G0W0 from r2SCAN, plus r2SCAN's shift by spin-orbit coupling gives defect chalcopyrite ZnGa2Se4 [I-4] (structure from r2SCAN relaxation) a calculated direct band gap of 2.77 eV. When ZnGa2Se4 (I-4) is measured, the band gap is 2.2 eV (defect chalcopyrite, 298 K, approximate). r2SCAN meta-GGA gives BaY2ZnO5 [Pnma] a high-frequency dielectric constant of 4.20. DFT (PBE) gives Li2WO3(TeO3) [P21/c] an E_form of -1.88 eV/atom. revPBE predicts that rock-salt PbTe [Fm-3m] has an E_form of -0.42 eV/atom. In experiments on it, the formation enthalpy is -70.7 kJ/mol (298 K).